crystal & space group & system & method & remark & result \\
\hline
H-terminated Si(100)-(2×1), one H per dimer atom & - & etch step (*O)(*Si)(*SiH)SiF + HF(g) → (*O)(*Si)SiF2 + *SiH2 (HF breaking the Si-Si dimer bond; O inserted in one of its back bonds), 1.18 nm^2 surface supercell & r2SCAN+rVV10 & not checked against measurements & energy of adsorption before the reaction step (negative if bound) -0.37 eV; reaction energy from the separated reactants to the product -1.93 eV \\
non-crystalline In–Ga–Zn oxide with [In]:[Ga]:[Zn] = 5:1:6 & - & 10 non-hydroxyl O atoms (those within 4 Å of the defect) at interstitial H (charge +1; as a hydroxyl; nearest metals Zn at 2.5 Å, In at 2.5 Å, Ga at 2.6 Å, Zn at 2.7 Å and Zn at 3.0 Å) & DFT-r2SCAN & not checked against measurements; a learned potential made the glass; includes a lasting rearrangement of the glass; without the cell's charged background, about 0.2 eV higher per unit of positive charge & mean O 1s ΔBE (initial state, same atoms, defective minus defect-free) 0.06 eV \\
gas-phase reaction Co(C2Me2)(CO)2(NO) → Co(C2Me2)(CO)(NO) + CO & - & C2Me2: 2-butyne & r2SCAN-D4//PBE0-D3(BJ) & this method missed its lab check; the functionals disagree widely; the program warned about an electronic state & bond dissociation enthalpy (BDE) at 298 K 101.3 kJ mol⁻¹ \\
silica & No. 152 & α-quartz structure, uniaxial tension along [10$\bar{1}$0], all other stress components relaxed & DFT-r2SCAN & - & strain energy at 42.5% tensile strain 872.3 meV per atom; strain energy at 43.8% tensile strain 922.7 meV per atom \\
InGaZnO$_{4}$ (amorphous, clean surface) & - & etch step *ZnBr + HBr(g) → *ZnBr-Br + H (on 1 O) (HBr splitting its H-Br bond; once the site has reacted with 1 HBr), at a site with one Zn that starts bonded to O at 1.95, O at 2.03, O at 2.04 and Br at 2.41 Å, 1.16 nm² cell & transition-state theory on HSE06-D3(BJ)//r2SCAN+rVV10 & not checked against measurements; a barrierless path may exist; one patch of a glass that a learned potential made & base-10 logarithm of the reaction rate in s⁻¹ per unoccupied site, starting from the gaseous reactant at 1 Torr and 600 °C 4.2 \\
gas-phase protolysis Si(CH3)3(N(CH3)2) + HCOOH → Si(CH3)2(N(CH3)2)(OCHO) + CH4 & - & - & PW6B95-D3(BJ)//ωB97X-D3(BJ) & the same calculation in ωB97M-V missed its lab check on activation energies & enthalpic barrier at 298 K from infinitely separated reactants along the singlet reaction path 144.7 kJ mol⁻¹ \\
bare (100) face of MgO & - & N atom (bonded to 2 C and Zr, and to Mg of the surface; one of 3 alike) of intact adsorbed Zr(NEtMe)4, adsorbed at an areal density of 0.71/nm² & r2SCAN ΔSCF on r2SCAN+rVV10 geometries & its lab check passed, but had no case like this & E$_{B}$(N 1s) (adsorbate-free surface E$_{vac}$ = 0, calibrated to one experimental line) 402.30 eV \\
non-crystalline In–Ga–Zn oxide with [In]:[Ga]:[Zn] = 2:1:1 & - & O atom (of a hydroxyl; neighbours Zn at 2.04 Å (which has 4 O), Zn at 2.18 Å (4 O), In at 2.18 Å (6 O); H at 0.989 Å; 0.99 Å from the defect) at interstitial H (charge -1; as a hydroxyl; nearest metals In at 2.5 Å, Zn at 2.5 Å, In at 2.6 Å, In at 2.6 Å and Zn at 2.7 Å) & HSE06 on r2SCAN geometries & such values missed their lab check; a learned potential made the glass; metals trap two of the electrons, and in HSE06 such forms are almost never as stable as charge +1 & oxygen-17 quadrupolar coupling C_Q -4.63 MHz; EFG asymmetry parameter η 0.79 \\
amorphous Al2SiO5 & - & reaction Si-O + NH3 → Si-NH2 + H-O of one molecule with one Si-O bond, mean over 3 typical bonds & PBE0-D3(BJ) on r2SCAN+rVV10 geometries & the same calculation in r2SCAN+rVV10 missed its lab check on reaction energies; a learned potential made the glass; the search is unsure in glasses with a metal; at some sites the attacked bond doesn't fully break & reaction energy relative to the gas-phase molecule and the pristine glass (negative = exothermic) 1.12 eV \\
bare W(110) surface & - & reaction Ru(tmm)(CO)3 → Ru(tmm)(CO)3* (between the inhibitors; Ru(tmm)(CO)3 = tricarbonyl(trimethylenemethane)ruthenium) at a full inhibitor layer of ethanol (bound by EtOH → C2H5O* + ½ H2; 6.7 per nm²), less one molecule per cell,, lateral cell area 1.48 nm², under 10 Pa of gas & transition-state theory on rev-vdW-DF2//r2SCAN+rVV10 & not checked against measurements; a structure isn't fully relaxed; from a constrained structure, not a true saddle; the inhibitors move aside, over an unknown barrier; the reference layer relaxed to a lower form; the top may be a constrained point on the way into the layer; with estimated vibrations & log k (base 10, k in s⁻¹) for the surface reaction from the adsorbed state at 250 °C -2.1 \\
non-crystalline In–Ga–Zn oxide with [In]:[Ga]:[Zn] = 2:3:1 & - & Ga atom (bonded to 4 O; 3.35 Å from the defect) at interstitial H (charge -1; as a hydroxyl; nearest metals Zn at 2.5 Å, Ga at 2.5 Å, Ga at 2.6 Å, Ga at 2.8 Å and Ga at 3.2 Å) & HSE06 on r2SCAN geometries & such values missed their lab check; a learned potential made the glass; metals trap two of the electrons, and in HSE06 such forms are almost never as stable as charge +1 & gallium-71 quadrupolar coupling C_Q 15.8 MHz \\
electron-impact ion-pair formation from gas-phase Al(NCO)$_{2}$ yielding Al(NCO)⁺ and NCO⁻ & - & - & ωB97M-V//ωB97X-D3(BJ) & not checked against measurements & 0 K thermochemical limit for the reaction 8.73 eV \\
clean rutile TiO$_{2}$(110) surface & - & top Ti atom (originally bonded to 5 O) carrying 4 hfac (the surface has 4 H on its O atoms), 1.15 nm^2 surface supercell & r2SCAN+rVV10 & crowded by its periodic images; sensitive to the slab's thickness & Bader charge of the Ti atom 2.37 e; total Bader charge of the ligands -2.69 e; outward movement of the Ti atom 3.45 angstrom; shortest Ti–surface bond length 1.82 angstrom; number of surface bonds retained by the Ti atom 1 \\
amorphous Si3N4 with 4.3 NH2 and 4.3 NH per nm² & - & tricarbonyl(trimethylenemethane)ruthenium adsorbed on a full inhibitor layer of methanesulfonic acid (bound by MeSO3H + NH2* → CH3SO3* + NH3; 3.4 per nm²), 1.16 nm² cell & transition-state theory on ωB97M-V//r2SCAN+rVV10 & not checked against measurements; one patch of a glass that a learned potential made; the slab has a lower form; with estimated vibrations & Arrhenius desorption activation energy of the intact molecule at 250 °C 0.63 eV; log10 of the molecular desorption rate constant in s⁻¹ at 150 °C 10.0; log10 of the molecular desorption rate constant in s⁻¹ at 250 °C 11.5; log10 of the molecular desorption rate constant in s⁻¹ at 350 °C 12.4 \\
chlorinated monoclinic HfO2(-111), with 2.3 terminal Cl and 6.9 bridging Cl per nm² & - & recoil ejection of Cl from the surface, kick along the outward normal to the Cl atom, which has 2 Cl-Hf bonds to the surface and lies 0.69 Å below the highest atom, 1.31 nm² cell at 0 K & r2SCAN molecular dynamics & not checked against measurements & estimated final outward KE of ejected Cl following a recoil of 6.276 eV 0.07 eV; estimated final outward KE of ejected Cl following a recoil of 6.621 eV 0.45 eV; estimated final outward KE of ejected Cl following a recoil of 7.787 eV 1.63 eV \\
antipolar orthorhombic HfO$_{2}$ (Pbca) with 6.25 cat.% Gd, 3.12 cat.% Ce and charge-compensating oxygen vacancies (1.56% of O sites) & - & 0 GPa, Hf$_{29}$Gd$_{2}$CeO$_{63}$ quasirandom supercell, single configuration & DFT-PBEsol & not checked against measurements; 4f levels left out & calculated band gap E$_{g}$ (counting any defect levels) 2.06 eV \\